Calculated properties

hydroxylated α-Al2O3(0001) surface with 15.3 bridging OH groups per nm², gain peak (mostly the O-H stretch of hydrogen-bonded OH bonded to two Al and Mo; the higher in wavenumber of 2 such) in the infrared difference spectrum (after less before, reacting groups only, field normal to the surface, 20 cm-1 line width) of the step O-H* + MoOCl4 → O-MoOCl3* + HCl, cell area 1.4 nm² by r²SCAN+rVV10 (remark: not checked against measurements; the product may have lower forms) → infrared intensity gained (per cell, as that of one line of the same height) 3.6 km/mol
HCl on the 2×1 Si(100) surface, each dimer half NH2- and half H-terminated, with the NH2 ends all on one side of the row, coverage 0.85 per nm², reacted: split into Cl (unbound) and H (on N), 1 Cl-H bond opened by ωB97M-V//r²SCAN+rVV10 (remark: not checked against measurements; other products may be lower) → reactive adsorption energy from the gas (negative if exothermic) -0.90 eV
amorphous 5:1:3 indium-gallium-zinc oxide, O atom (bonded to 1 Ga and 3 Zn; to 1 Ga and 2 Zn without the defect; 3.25 Å from the defect) at interstitial H (charge -1; as a hydroxyl; nearest metals Zn at 2.5 Å, Zn at 2.6 Å, Zn at 2.6 Å, In at 2.9 Å and In at 2.9 Å) by DFT-r2SCAN (remark: not checked against measurements; a learned potential made the glass; metals trap two of the electrons, and in HSE06 such forms are almost never as stable as charge +1; includes a lasting rearrangement of the glass; without the cell's charged background, about 0.2 eV higher per unit of positive charge; with the core hole its sign may differ) → initial-state O 1s binding-energy shift (relative to its element's mean in the defect-free film) -0.30 eV, initial-state O 1s binding-energy shift (relative to the same atom without the defect) -0.30 eV
amorphous GaZnO_x (Ga/Zn = 2/1), H atom (neighbours Ga at 1.63 Å (which has 3 O), Zn at 1.92 Å (3 O); nearest O at 2.65 and 2.71 Å) at an O vacancy holding one H (charge 0; as H on metal; the missing O was bonded to 2 Ga and 1 Zn; nearest metals Zn at 1.9 Å, Ga at 2.0 Å, Ga at 2.5 Å, Ga at 2.7 Å and Ga at 3.2 Å) by DFT-r2SCAN (remark: a learned potential made the glass; this form is never the stable one in HSE06) → net s spin on the atom (in its PAW sphere) 0.006 electrons
amorphous SiO2 with 1.4 free OH per nm², etch step (*O)3Si(OH) + HCl(g) → (*O)3SiCl + H2O(g) (HCl replacing OH), at the Si that starts bonded to O at 1.62, O at 1.63, O at 1.65 and O at 1.66 Å, whose 1.62 Å bond breaks, 1.45 nm² cell by rev-vdW-DF2//r²SCAN+rVV10 (remark: not checked against measurements; one patch of a glass that a learned potential made; one site of one small amorphous model; the surface is metastable, as it has a lower form) → adsorption energy before reaction (negative if bound) -0.35 eV, reaction energy (from the separated reactants to the separated products) 0.11 eV, reaction energy (from the separated reactants to the adsorbed products, before desorption) 0.02 eV, desorption energy of the gaseous product 0.08 eV
H2O adsorbed on InP(100)-(2×2), ending in P dimers with one H each, associative (non-dissociative) adsorption at 0.72 nm⁻² by r²SCAN+rVV10 → deformation energy of the surface 0.02 eV, deformation energy of the adsorbate 0.01 eV, interaction energy of the deformed adsorbate and surface -0.46 eV, nonlocal dispersion term of the adsorption energy -0.10 eV, zero-point energy change on adsorption 0.04 eV, highest harmonic wavenumber of the adsorbate 3841 cm-1
Y:Hf0.5Zr0.5O2, monoclinic P21/c, with Y on 6.25% of cation sites, compensating V_O on 1.56% and uncompensated V_O on 1.56% of O sites, fully relaxed Hf15Zr15Y2O62 supercell, one special quasi-random structure by HSE06 on r²SCAN+rVV10 geometries (remark: not checked against measurements; a structure wasn't relaxed in its final electronic state) → energy relative to the polar Pca21 phase -50.8 meV per formula unit
amorphous In-Ga-Zn oxide (In:Ga:Zn = 1:1:4), O atom (bonded to 1 In, 1 Ga and 1 Zn; 3.67 Å from the defect) at an O vacancy (charge 0; the missing O was bonded to 4 Zn; nearest metals Zn at 1.7 Å, Zn at 1.8 Å, Zn at 2.0 Å, Zn at 2.1 Å and Zn at 2.8 Å) by LAK on r²SCAN geometries (remark: such values missed their lab check; a learned potential made the glass; the sign means little, as η is near 1) → quadrupole coupling C_Q of ¹⁷O -3.80 MHz
amorphous Si3N4 surface with 4.3 NH2 nm⁻² and 4.3 NH nm⁻², reaction Mo(CO)6 → Mo(CO)5* + CO at a full inhibitor layer of HCOOH (bound by HCOOH + NH2* → CHO2* + NH3; 4.3 per nm²), supercell area 1.16 nm², p_gas = 10 Pa by transition-state theory on rev-vdW-DF2//r²SCAN+rVV10 (remark: not checked against measurements; an unconfirmed saddle; its edge-sharing tetrahedra may be unusually reactive; one patch of a glass that a learned potential made; the slab has a lower form; with estimated vibrations) → log10 of the rate constant of the reaction from the adsorbed state in s⁻¹ (250 °C) -0.7
3C-silicon carbide (F-43m, cubic), Ca dopant on a Si site, defect density 1e20 cm-3, +1 charge state, 3 unpaired spins, electron-phonon scattering not included by HSE06 (partly with r²SCAN force constants) + T-matrix and Boltzmann transport (remark: the same calculation in r2SCAN missed its lab check on dopants that give free carriers; the defect's scattering is probably a little low; leaves out scattering by the defect's spin or reorientation; may not be converged in the phonon mesh; from a small supercell, whose images affect the defect strongly) → reduction of the lattice thermal conductivity at 300 K 70 %, added thermal resistivity at 300 K 4.3 m K/kW
yttrium-doped tetragonal HfO2 (space group P42/nmc) with Y on 6.25% of its cation sites and compensating vacancies on 1.56% of its O sites, +1% biaxial strain relative to the polar phase's (111) plane, lowest-energy orientation for this phase, one Hf30Y2O63 SQS cell by r²SCAN+rVV10 (remark: this method missed its lab check; the tetragonal cell is distorted, and is tetragonal only on average) → mean static permittivity (at fixed strain) 49.4, static permittivity normal to the film (at fixed strain, with its fourfold axis at about 55° to the film's normal) 30.5, lowest principal static permittivity (at fixed strain) 19.0, middle principal static permittivity (at fixed strain) 36.9, highest principal static permittivity (at fixed strain) 92.2
V2AlC MAX phase (P63/mmc) by DFT-r2SCAN (remark: not checked against measurements) → share of the projected density of states at the Fermi level (Al p orbitals) 4 %, share of the projected density of states at the Fermi level (Al d orbitals) 1 %, share of the projected density of states at the Fermi level (V s orbitals) 1 %, share of the projected density of states at the Fermi level (V p orbitals) 1 %, share of the projected density of states at the Fermi level (V d orbitals) 92 %, share of the projected density of states at the Fermi level (C p orbitals) 2 %
H2* + F* → HF* + H* on an Si-terminated Mo3Si(110) slab by optB88-vdW//rev-vdW-DF2 (remark: the same calculation in rev-vdW-DF2 missed its lab check; the top lies below the separated reactants or products) → activation barrier from the separately adsorbed reactants 1.19 eV
gas-phase dissociative electron attachment e⁻ + SiMeCl → SiMe⁻ + Cl by r²SCAN-D4//ωB97X-D3(BJ) (remark: not checked against measurements) → thermochemical threshold energy at 0 K 3.51 eV
m-Hf0.5Zr0.5O2 (010) slab in vacuum (P21/c, 6 cation layers), alternating planes of hafnium and zirconium, uptake of 2 H2O per 27 Å² cell on each face by r²SCAN on r²SCAN+rVV10 geometries (remark: not checked against measurements) → energy relative to the bulk monoclinic (P21/c) phase and free H2O at 0 K -55.6 meV per cation
Co2YB2 (I4/mmm, tetragonal) by RPBE + Boltzmann transport (remark: the same calculation in r2SCAN missed its lab check) → phonon-limited resistivity at 673 K (along a) 41.3 μΩ cm, phonon-limited resistivity at 673 K (along c) 26.5 μΩ cm, phonon-limited resistivity at 673 K (averaged over directions) 34.9 μΩ cm
the gas-phase dissociative ionization e⁻ + GaMe2(GeH3) → GaMe2 + GeH3⁺ + 2 e⁻ by PBE0-D3(BJ)//ωB97X-D3(BJ) (remark: not checked against measurements) → thermochemical threshold energy at 0 K 10.86 eV
one V atom on free-standing monolayer 1H-WS2 with one S vacancy in the upper face by HSE06+rVV10 on r²SCAN+rVV10 geometries (remark: the same calculation in r2SCAN+rVV10 missed its lab check) → binding energy (at its deepest site, against the free atom, positive if bound) 3.64 eV, energy relative to the free atom (at the transition state for passing through) 1.05 eV, energy relative to an adatom on the pristine sheet (at its deepest site) -2.12 eV, energy relative to an adatom on the pristine sheet (at the transition state for passing through) 2.57 eV
Si-doped InP (F-43m, 6.1×10²⁰ cm⁻³, 3.12% of In sites substituted), periodically repeated neutral impurity, at the pure host's r2SCAN+rVV10 lattice constants, SOC not included by LAK on r²SCAN geometries (remark: not checked against measurements) → Fermi level above the conduction band edge (undoped host with as many electrons in rigid bands) 0.819 eV, density of states at the Fermi level (undoped host with as many electrons in rigid bands) 5.2e+21 per eV per cm³
isolated Mn⁰–Cd⁰ atom pair, lowest-energy state found, with respect to the isolated atoms by scalar-relativistic ωB97M-V (remark: not checked against measurements) → interaction energy (0.7 Å apart) 583.3 eV, interaction energy (0.8 Å apart) 347.5 eV, interaction energy (0.9 Å apart) 218.4 eV, interaction energy (1 Å apart) 142.6 eV, interaction energy (1.1 Å apart) 95.62 eV, interaction energy (1.2 Å apart) 64.89 eV
second transition state in the aqueous cleavage of the Ge-O bond of Ge(OH)3-OSiH3 (a cluster model of SiGe's oxide) by HBr, 3 further explicit waters, etchant at 1 mol/L, its parts already together, associative path; at this point: Ge-O breaks by B3LYP-D4/C-PCM → Ge-O distance (bond to the leaving group) 2.414 Å, magnitude of the imaginary frequency 93 cm-1
amorphous In-Ga oxide (In:Ga = 3:1), O atom (bonded to 4 In; 2.58 Å from the defect) at interstitial H (charge -1; as a hydroxyl; nearest metals In at 2.5 Å, In at 2.7 Å, In at 2.7 Å, In at 2.7 Å and In at 2.8 Å) by DFT-r2SCAN (remark: such values missed their lab check; a learned potential made the glass; it may ionize in a larger cell; metals trap two of the electrons, and in HSE06 such forms are almost never as stable as charge +1) → quadrupole coupling C_Q of ¹⁷O 3.16 MHz, field-gradient asymmetry η 0.62
gas-phase dissociative ionization e⁻ + GeCl3(OtBu) → GeCl3 + OtBu⁺ (rearranged) + 2 e⁻ by ωB97M-V//ωB97X-D3(BJ) (remark: not checked against measurements) → thermochemical threshold energy at 0 K 9.50 eV
SiI3⁻ formation by electron attachment to gas-phase SiFI3 with loss of a neutral fluorine atom by B2GP-PLYP-D3(BJ)//ωB97X-D3(BJ) (remark: not checked against measurements) → thermochemical threshold energy at 0 K 2.89 eV
gallium nitride (GaN), Cu dopant on a Ga site, net magnetization 1 μB (q = -1), 0 μB (q = -2) by DD-r²SCAN (remark: such values missed their lab check) → relaxation energy (charge -1, from the geometry of charge -2) 0.51 eV, Huang Rhys factor (charge -1, from the geometry of charge -2) 8.3, effective phonon energy (charge -1, along the -1/-2 configuration coordinate) 55 meV, relaxation energy (charge -2, from the geometry of charge -1) 0.48 eV, Huang Rhys factor (charge -2, from the geometry of charge -1) 8.2, effective phonon energy (charge -2, along the -1/-2 configuration coordinate) 51 meV
oxidation of the Si–C bond in SiF3-CH3 (a cluster model of a low-k organosilicate dielectric) by aqueous H2O2, 3 additional explicit water molecules, 1 M etchant, stepwise oxidation by LC-ωPBE-D3(BJ)/SMD//B3LYP-D4 (remark: this method missed its lab check) → Gibbs energy barrier at 25 °C (largest rise from the reactants or any minimum reached first) 163.1 kJ/mol, log10 of the Eyring rate per bond in s⁻¹ (25 °C, 1 mol/L of etchant) -15.8
*CH3CH2I → *CH3CHI + *H over Rh(111) by r²SCAN+rVV10//rev-vdW-DF2 (remark: the same calculation in rev-vdW-DF2 missed its lab check; only an estimate, as no saddle converged; the slab's lower magnetic state isn't used; further bonds break past the saddle; the top lies below the separated reactants or products) → activation barrier from the adsorbed reactant 0.26 eV, energy of the transition state relative to the gas-phase reactant -1.30 eV
amorphous In-Ga-Zn oxide (In:Ga:Zn = 1:2:1), Ga atom (bonded to 5 O; 2.38 Å from the defect) at interstitial H (charge +1; as a hydroxyl; nearest metals Ga at 2.4 Å, Ga at 2.4 Å, Zn at 2.4 Å, Ga at 2.7 Å and Zn at 2.9 Å) by HSE06 on r²SCAN geometries (remark: such values missed their lab check; a learned potential made the glass; the sign means little, as η is near 1) → quadrupole coupling C_Q of ⁷¹Ga -13.4 MHz
monolayer of NbOCl2 isostructural with NbOI2, at +2% strain along the halogen-bridged axis with the other axis held, relaxed from a polar start by r²SCAN+rVV10 (remark: not checked against measurements) → valence band maximum relative to the vacuum above (at X) -6.232 eV, conduction band minimum relative to the vacuum above (at Y) -5.208 eV
bare Ru(0001), C atom (in C6H5CoO; bonded to O and Co, and to 3 Ru of the surface) of reacted CoCp(CO)2 (split into C6H5CoO (on Ru) and CO (on Ru)), coverage 0.99 per nm² by RPBE ΔSCF on r²SCAN+rVV10 geometries (remark: its lab check passed, but had no case like this; other products may be lower) → core-level C 1s binding energy (from the Fermi level, calibrated to one measured line) 285.21 eV
*SiH2Cl2 → *SiHCl2 + *H over Mo(110) by rev-vdW-DF2 (remark: it probably has a faster way to split; further bonds break past the saddle) → Si-H distance in the transition state (breaking bond) 1.92 Å, magnitude of the transition state's imaginary frequency (rigid slab) 365 cm-1, net Bader charge on the adsorbate in the transition state -0.86 e, zero-point correction to the forward barrier -0.04 eV
bare TiN(100) surface, C atom (bonded to 2 H and 2 C; one of 2 alike) of intact adsorbed trimethyl(pyrrolidino)silane, surface concentration Γ = 0.86 nm⁻² by r²SCAN ΔSCF on r²SCAN+rVV10 geometries (remark: not checked against measurements; the hole is probably overscreened in this small cell) → core-level C 1s binding-energy shift (relative to C bonded to 2 H and 2 C in gaseous SiMe3(NC4H8), after adding the adsorbate-free surface's work function) -1.14 eV, final-state (screening) part of the C 1s shift (relative to C bonded to 2 H and 2 C in gaseous SiMe3(NC4H8), after adding the adsorbate-free surface's work function) -1.88 eV